First-principles data

PET-OMat-S (machine-learned potential) run on ZnSnO₃ (zinc metastannate) (C2/m, no. 12), under uniaxial strain of +2% in the [010] direction, other dimensions fixed finished: strain-induced change in total energy = 4.071 meV/atom, uniaxial stress (tension positive) = 5.019 GPa
DFT (PBEsol) run on Ge3 O8 Si1 (C2, no. 5) finished: electron band mass = 0.50 m₀